First-principles data

crystal; case; theory; remark; energy relative to 0.5 perovskite SrTiO3 + 0.5 perovskite PbTiO3 [meV per formula unit]
8-formula-unit SrTiO3 perovskite supercell with 4 Pb substituted for Sr; one quasi-random structure, cell and atomic positions fully optimized; LDA; not checked against measurements; 15.3